Task: estimate the r2SCAN result for a Na<sub>Cd</sub> center in CdAs<sub>2</sub> (space group I4<sub>1</sub>22, No. 98) (1 in 8).
Answer: lattice parameter a 8.090 Å, c lattice constant 4.741 Å, average nearest-neighbor distance at the 4-coordinate dopant site 2.856 Å and relative variation of the volume per atom 1.685 %

Q: What does HSE06 give for a Ge<sub>Ga</sub> center in AuGaS<sub>2</sub> (space group Cc, No. 9) (1 in 8)?
A: The lattice parameter a is 8.615 Å, the b is 8.792 Å, the c lattice constant is 6.396 Å, the average nearest-neighbor distance at the 4-coordinate dopant site is 2.439 Å and the relative variation of the volume per atom is 1.370 %.

Q: What does PBEsol give for CaHf<sub>4</sub>S<sub>8</sub> (space group R-3m, No. 166)?
A: The lattice parameter a is 7.120 Å and the c lattice constant is 19.83 Å.

Task: estimate the r2SCAN result for Cu2ZnAlTe4 (space group I-42m).
Answer: lattice parameter a 5.951 Å and c lattice constant 12.22 Å

Task: estimate the r2SCAN result for Cs<sub>2</sub>TlMnCl<sub>6</sub> (space group Fm-3m, No. 225).
Answer: lattice parameter a 10.69 Å

Q: What does r²SCAN+rVV10 give for a N<sub>O</sub> center in MoOBr<sub>4</sub> (space group I4, No. 79) (1 in 5)?
A: The lattice parameter a is 8.842 Å, the c lattice constant is 3.952 Å, the mean separation between the doped site and its nearest neighbour (NN) is 1.667 Å and the relative variation of the volume per atom is -0.454 %.

Q: What does r²SCAN+rVV10 give for I substituting for S (site 1 of 3) in Mo4S3Te5 (space group P1) (1 in 6)?
A: The lattice parameter a is 3.431 Å, the b is 5.931 Å, the c lattice constant is 14.13 Å, the average nearest-neighbor distance at the 3-coordinate dopant site is 2.797 Å and the relative variation of the volume per atom is 2.735 %.

Q: What does r2SCAN give for W substituting for Ta in TaMo3 (space group P4/nmm) (1 in 8)?
A: The lattice parameter a is 3.174 Å, the c lattice constant is 12.78 Å, the average nearest-neighbor distance at the 8-coordinate dopant site is 2.765 Å and the relative variation of the volume per atom is -0.376 %.

Task: estimate the r2SCAN result for a W<sub>Cu</sub> center in chalcopyrite CuBSe<sub>2</sub> (1 in 8).
Answer: lattice parameter a 5.311 Å, c lattice constant 9.715 Å, average nearest-neighbor distance at the 4-coordinate dopant site 2.412 Å and relative variation of the volume per atom 1.254 %

Task: estimate the r2SCAN result for IrPt<sub>3</sub> (space group Pm-3m, No. 221).
Answer: lattice parameter a 3.915 Å

Task: estimate the r2SCAN result for a Ni<sub>Ga</sub> center in 2H-GaAs (1 in 18).
Answer: lattice parameter a 3.981 Å, c lattice constant 6.560 Å, average nearest-neighbor distance at the 4-coordinate dopant site 2.333 Å and relative variation of the volume per atom -0.988 %

Q: What does r2SCAN give for Sn substituting for Al (site 3 of 3) in Ca2MgAu3Al4 (space group C222) (1 in 12)?
A: The lattice parameter a is 6.073 Å, the b is 6.079 Å, the c lattice constant is 11.28 Å, the average nearest-neighbor distance at the 5-coordinate dopant site is 2.817 Å and the relative variation of the volume per atom is 1.395 %.